Computed values

| Crystal | Symmetry | Case | Functional | Remark | Result |
|---|---|---|---|---|---|
| dihafnium sulfide (Hf$_{2}$S) | P6$_{3}$/mmc | (11-20) facet, 5.0 Å slab | r²SCAN | - | average nearest-neighbor distance ⟨d$_{NN}$⟩ 2.591 Å; film thickness measured between the outermost atomic centers 3.781 Å; min. internuclear distance 2.574 Å |
| CsKMg2Sb2 | P4mm | - | HSE | - | unit-cell parameter a 4.871 Å; unit cell dimension c 8.874 Å; crystal density 3.661 g/cm3; average nearest-neighbor distance ⟨d$_{NN}$⟩ 3.190 Å; average distance from Sb to its 4 nearest neighbors 2.930 Å |
| ordered Cd$_{0.25}$Zn$_{0.75}$O | P2$_{1}$ | As incorporated on the O sublattice (As$_{O}$) (site 1 of 4), 1 in every 16 substituted | MS-PBEl | doubtful: it includes the strain energy of another functional's geometry | substitution energy E$_{sub}$ 4.74 eV |
| TaNi$_{2}$Ge$_{3}$ | P4/mmm | - | HSE | - | electronic DOS in a window of about ±0.4 eV centered on the Fermi energy 0.462 states/eV per atom |